DFT results

HfV2Se4 in #74 by PBEsol -> lowest optical-branch frequency at the BZ center (negative for an imaginary mode) -52.80 cm^-1
YPt2Ag3 in #44 by PBEsol -> lowest optical-branch frequency at the BZ center (negative for an imaginary mode) 26.57 cm^-1, dimensionless electron–phonon coupling λel-ph 0.295, electron MFP at room temperature 8.895 nm
ZrTiPt2Si2 in #115, biaxial ε∥ = -1.6%, (100) plane by r2SCAN+D3(BJ) -> lowest optical-branch frequency at the BZ center (negative for an imaginary mode) 106.3 cm^-1, ε∞ (isotropic average) 15.58, orientationally averaged refractive index in the long-wavelength limit 3.947
VNi2Si2 in I4/mmm by HSE12s (remark: doubtful) -> lowest optical-branch frequency at the BZ center (negative for an imaginary mode) 167.9 cm^-1
YNi3Zn2 in #191 by HSE06 -> lowest optical-branch frequency at the BZ center (negative for an imaginary mode) -59.82 cm^-1
Ba2GaAl in #160 by optB88-vdW -> lowest optical-branch frequency at the BZ center (negative for an imaginary mode) 49.83 cm^-1
NaLiZrSe3 in #12, biaxial ε∥ = +1.6%, (001) plane by PBEsol -> lowest optical-branch frequency at the BZ center (negative for an imaginary mode) 56.53 cm^-1
gallium(III) nitride (GaN), biaxial ε∥ = +1%, (11-20) plane by PBEsol -> lowest optical-branch frequency at the BZ center (negative for an imaginary mode) 136.0 cm^-1, ε∞ (isotropic average) 5.997, mean κ_lat (T = 300 K) 198.9 W/m-K, phonon thermal conductivity κph in the plane normal to c at room temperature 200.7 W/m-K, c-axis lattice thermal conductivity at room temperature 195.4 W/m-K, direction-averaged lattice contribution to the thermal conductivity at room temperature with every element isotopically pure 270.4 W/m-K [experiment: GaN (P63mc): thermal conductivity 2 W/(cm K) (single crystal, 1e+18 carriers per cm³, in the basal plane, 298 K, n-type, laser flash); unstrained GaN (P63mc): electronic permittivity 5.35, thermal conductivity 2 W/(cm K) (300 K), thermal conductivity 200 W/(m K) (along c)]